Computed values

1. monoclinic Hf₂TaS₂Se₄ (Cm, No. 8), two-dimensional structure, 1-layer-thick film: PBE+D3(BJ) formation energy per atom -1.14 eV per atom
2. trigonal SnSiO₄ (P321, No. 150): DFT-PBEsol formation energy per atom -2.02 eV per atom
3. monoclinic InGa₂AlSb₄ (Cm, No. 8): PBE+D3 (remark: doubtful: it includes the strain energy of another functional's geometry) formation energy per atom -0.15 eV per atom
4. hexagonal Cu₆GaSn (P6̄m2, No. 187): DFT-r2SCAN formation energy per atom -0.02 eV per atom